Computed values

## K$_{14}$TlY$_{10}$Sc$_{5}$S$_{30}$ [C2/m], gap: HSE06, wavelength: 193, period: 100, width: 28, height: 150
r²SCAN with the gap of HSE06, with independent particles results
film refractive index at 193 nm: 2.18
k (film, λ = 193 nm): 1.18

## Mg$_{2}$Cd$_{2}$Te$_{3}$I$_{2}$ [I$\bar{4}$m2], gap: HSE06, wavelength: 193, period: 100, width: 30, height: 150
r²SCAN with the gap of HSE06, with independent particles results
film refractive index at 193 nm: 2.16
k (film, λ = 193 nm): 1.72

## AuO [P2$_{1}$/c], gap: G0W0, wavelength: 193, period: 100, width: 30, height: 150
r²SCAN with the gap of G₀W₀@r²SCAN, with independent particles results
film refractive index at 193 nm: 2.12
k (film, λ = 193 nm): 1.31

## Y$_{2}$AlTeSeBr$_{3}$Cl$_{2}$ [C2], gap: G0W0, wavelength: 193, period: 100, width: 30, height: 150
r²SCAN with the gap of G₀W₀@r²SCAN, with independent particles results
film refractive index at 193 nm: 2.53
k (film, λ = 193 nm): 0.56

## NiV$_{2}$O$_{6}$ [C2/m], gap: HSE06, wavelength: 193, period: 100, width: 30, height: 180
r²SCAN+U with the gap of HSE06, with independent particles results
film refractive index at 193 nm: 2.21
k (film, λ = 193 nm): 1.18

## α-Fe2O3 [R-3c], gap: G0W0, wavelength: 193, period: 100, width: 30, height: 150
r²SCAN with the gap of VASP's G₀W₀@r²SCAN, with independent particles results
film refractive index at 193 nm: 1.62
k (film, λ = 193 nm): 1.66

## KNi$_{2}$Ir$_{3}$S$_{8}$ [C2/m], gap: HSE06, wavelength: 193, period: 100, width: 30, height: 150
r²SCAN, with independent particles results
film refractive index at 193 nm: 2.20
k (film, λ = 193 nm): 1.47

## Ni$_{2}$CrMoO$_{8}$ [Amm2], gap: G0W0, wavelength: 193, period: 100, width: 30, height: 150
r²SCAN with the gap of VASP's G₀W₀@r²SCAN, with independent particles results
film refractive index at 193 nm: 2.19
k (film, λ = 193 nm): 1.17

## BaBi$_{2}$O$_{4}$ [C2/m], gap: own, wavelength: 193, period: 100, width: 30, height: 150
r²SCAN+rVV10, with independent particles results
film refractive index at 193 nm: 2.08
k (film, λ = 193 nm): 1.20

## SiSeS [P3221], gap: own, wavelength: 193, period: 100, width: 30, height: 150
r²SCAN with the gap of VASP's r²SCAN, with independent particles results
film refractive index at 193 nm: 2.13
k (film, λ = 193 nm): 1.20

## TaSbO4 [Pna21], gap: G0W0, wavelength: 193, period: 100, width: 30, height: 150
r²SCAN+rVV10 with the gap of G₀W₀@r²SCAN, with independent particles results
film refractive index at 193 nm: 2.77
k (film, λ = 193 nm): 1.34

## La$_{2}$O$_{2}$Se [I4/mmm], gap: HSE06, wavelength: 193, period: 100, width: 30, height: 150
r²SCAN with the gap of HSE06, with independent particles results
film refractive index at 193 nm: 2.38
k (film, λ = 193 nm): 1.19

## LaGd4Y3O8Te2F4 [P4mm], gap: own, wavelength: 193, period: 100, width: 30, height: 150
r²SCAN, with independent particles results
film refractive index at 193 nm: 2.07
k (film, λ = 193 nm): 1.17

## Co$_{4}$Fe$_{8}$Te$_{3}$Se$_{9}$ [Pm], gap: HSE06, wavelength: 193, period: 100, width: 30, height: 150
r²SCAN with the gap of HSE06, with independent particles results
film refractive index at 193 nm: 2.19
k (film, λ = 193 nm): 1.09

## YScSbSe [R3m], gap: HSE06, wavelength: 193, period: 100, width: 30, height: 150
r²SCAN, with independent particles results
film refractive index at 193 nm: 1.80
k (film, λ = 193 nm): 2.03

## Hg$_{2}$ZnIn$_{6}$P$_{5}$S$_{4}$ [I$\bar{4}$m2], gap: HSE06, wavelength: 193, period: 100, width: 30, height: 150
r²SCAN+rVV10, with independent particles results
film refractive index at 193 nm: 1.68
k (film, λ = 193 nm): 2.16